Calculated properties

Task: estimate the rev-vdW-DF2 result for O3 adsorbed on bare TiN(111), ending in Ti (coverage 1.08 per nm², reacted: split into 3 × O (on Ti), 2 O-O bonds opened).
Answer: shortest O_ads–Ti_surf bond distance 1.93 Å